Simulation summary

formula & symmetry & functional & result \\
\hline
ZrFeAl3 & Pnma & r2SCAN & minimum Fe–Al interatomic distance 2.37 angstrom; minimum Zr–Fe interatomic distance 2.84 angstrom \\
La$_{2}$GeSe & #15 & r2SCAN+rVV10 & minimum La–Ge interatomic distance 3.06 angstrom; minimum La–Se interatomic distance 3.11 angstrom \\
Ni$_{5}$CuAl$_{2}$ & #139 & r2SCAN & minimum Ni–Al interatomic distance 2.49 angstrom; minimum Ni–Cu interatomic distance 2.49 angstrom; NN Ni–Ni separation 2.49 angstrom \\
Rb2SnH4 & P21/m & r2SCAN & minimum Sn–H interatomic distance 1.80 angstrom; minimum Rb–H interatomic distance 2.73 angstrom \\
K2LiVCl6 & Fm-3m & r2SCAN+U & minimum V–Cl interatomic distance 2.39 angstrom; minimum Li–Cl interatomic distance 2.53 angstrom; minimum K–Cl interatomic distance 3.48 angstrom \\
Sc5Ni2Sb & I4/mcm & r2SCAN & NN Ni–Ni separation 2.66 angstrom; minimum Sc–Ni interatomic distance 2.67 angstrom; minimum Sc–Sb interatomic distance 3.04 angstrom \\
Li2PaMoO6 & P-1 & r2SCAN & minimum Mo–O interatomic distance 1.89 angstrom; minimum Li–O interatomic distance 1.95 angstrom; minimum Pa–O interatomic distance 2.14 angstrom \\
CrP$_{5}$O$_{15}$ & #7 & r2SCAN+U+rVV10 & minimum P–O interatomic distance 1.49 angstrom; minimum Cr–O interatomic distance 1.95 angstrom \\
Na$_{2}$Fe$_{2}$Cl$_{7}$ & #4 & r2SCAN+U+rVV10 & minimum Fe–Cl interatomic distance 2.17 angstrom; minimum Na–Cl interatomic distance 2.68 angstrom \\
SrCaAgGa & #38 & r2SCAN & minimum Ag–Ga interatomic distance 2.73 angstrom; minimum Ca–Ag interatomic distance 3.12 angstrom; minimum Sr–Ga interatomic distance 3.32 angstrom \\
TiMn2B2 & I4/mmm & r2SCAN & NN B–B separation 1.73 angstrom; minimum Mn–B interatomic distance 2.17 angstrom; minimum Ti–B interatomic distance 2.52 angstrom \\
C$_{6}$H$_{8}$Cl$_{4}$N$_{4}$Pt & #15 & r2SCAN+rVV10 & minimum N–H interatomic distance 1.01 angstrom; minimum C–H interatomic distance 1.08 angstrom; minimum C–N interatomic distance 1.33 angstrom; minimum Pt–N interatomic distance 2.02 angstrom; minimum Pt–Cl interatomic distance 2.33 angstrom \\